Simulation summary

Q: What does r2SCAN ΔSCF on r2SCAN+rVV10 geometries give for a surface Ir atom (bonded to 9 Ir, and to Zr of the adsorbate; level with the adsorbate-free surface's top heavy atom; one of 2 alike) beside intact adsorbed Zr(NMe2)4 on bare Ir(111) (coverage 0.98 per nm²) (remark: its lab check passed, but had no case like this)?
A: The binding energy of the Ir 4f7/2 photoemission line (zero at the Fermi level, calibrated using one measured line) is 60.26 eV, the Ir 4f7/2 binding energy shift relative to the substrate peak is -0.55 eV, the initial-state contribution to the Ir 4f7/2 core-level shift relative to the substrate peak is -0.63 eV and the Ir 4f7/2 XPS shift due to final-state effects, measured from the substrate's own peak is 0.08 eV.